r2SCAN gives the Sc2FeRh5B2 (100) surface (P4/mbm) (terminated by half a plane of Sc over B) a workfunction of 3.6 eV.
r2SCAN with HSE06 band edges predicts that interstitial Si in Lu2Si2O7 (C2/m) (in the growth that favours it most) (remark: further charges may be stable) has a formation energy (charge +4, Fermi level at VBM) of -8.62 eV, a formation energy (charge +3, Fermi level at VBM) of -5.55 eV, a formation energy (charge +2, Fermi level at VBM) of -3.09 eV, a formation energy (charge +1, Fermi level at VBM) of 0.88 eV, a formation energy (charge 0, Fermi level at VBM) of 5.35 eV and a formation energy (charge -1, Fermi level at VBM) of 10.68 eV.
r2SCAN predicts that the (10-11) surface of Ba2NH (R-3m) (ending in half a plane of H over Ba, from the bulk band edges) has an IP of 2.1 eV.
HSE06 gives a neutral O-site vacancy in rutile GeO2 (net charge 0) (remark: this method missed its lab check) a formation energy relative to ½ O2(g) of 4.91 eV.
r2SCAN predicts that the GdCoSi2 (001) surface (Cmcm) (terminated by GdCoSi2 over GdCoSi2) has a displacement of surface silicon atoms away from the middle of the slab of -0.01 angstrom, a displacement of surface gadolinium atoms away from the middle of the slab of -0.05 angstrom and a displacement of surface cobalt atoms away from the middle of the slab of 0.06 angstrom.
r2SCAN+rVV10 with HSE06 band edges gives a F substitutional on S in Ag2HgSnTe2S2 (C2) (in the growth that favours it most) (remark: further charges may be stable) a formation energy (charge +1, Fermi level at VBM) of 0.63 eV and a formation energy (charge -1, Fermi level at VBM) of 2.03 eV.
r2SCAN with HSE06 band edges predicts that a N substitutional on S in Lu5GaS9 (P-1) (site 2i at 0.48 0.33 0.04) has a ZPL energy for electron capture by the 0 charge state of 2.43 eV, a reorganisation energy λ for electron capture by a centre of charge 0 of 0.50 eV, a mean phonon energy of the q → q − 1 electron-capture transition with q = 0 of 25 meV, a HR factor S, lower limit (e⁻ capture, charge state 0) of 20.0, a configuration-coordinate crossing-point barrier for electron capture by the 0 charge state of 1.87 eV and a luminescence band maximum for radiative capture of an electron by the defect with charge 0 of 1.93 eV.
r2SCAN with HSE06 band edges predicts that Ga on Bi's site in BiGaTeO6 (P312) has a free-to-bound emission linewidth at 300 K (hole capture in charge state -1) of 0.63 eV.
r2SCAN predicts that the SrRh2 (100) surface (Fd-3m) (terminated by half a plane of Rh over Sr) has an isotropic part of the surface stress tensor (positive for tension) of 1.7 N/m.
PBE0 gives a defect pair of a Cu interstitial and a Si substitutional on Hf in m-HfO2 (remark: some electrons of Si_Hf(-2) may be the host's own) a pairing energy (Si_Hf (q = -2) + Cu_i (q = +1) → (Si_Hf–Cu_i) (q = -1), positive if bound) of 2.21 eV.
r2SCAN gives the BaMgIn11 (010) surface (C2/m) (terminated by 2 In over 2 In and 2 In) a workfunction of 4.0 eV.
r2SCAN with HSE06 band edges gives a Mg substitutional on Al in Ba2AlNbO6 (Fm-3m) (in the growth that favours it most) (remark: further charges may be stable) a formation energy with the Fermi level at midgap of 0.00 eV.
RPA+ on r2SCAN's orbitals gives diffusion of interstitial B in 3C-SiC (triply positive) (remark: this method missed its lab check) a migration energy for three-dimensional diffusion of 3.01 eV.
r2SCAN+rVV10 predicts that BN (P63/mmc) has an E_exf per unit area of 21.1 meV/Å², an energy per atom required to isolate a layer from the bulk of 57 meV atom⁻¹, a depth of the monolayer valence band maximum below the vacuum level of 6.04 eV and a monolayer electron affinity of 0.84 eV.
DD-RSH-CAM gives an Ag-site vacancy in AgZn2InTe4 (I-42m) an acceptor ionization energy (-1/0) of 0.05 eV and a (-1/0) acceptor level below the conduction band of 1.84 eV.
r2SCAN predicts that the (11-21) surface of ScMnGe (P-62m) (ending in 2 Ge over 2 Sc) has a workfunction of 4.2 eV.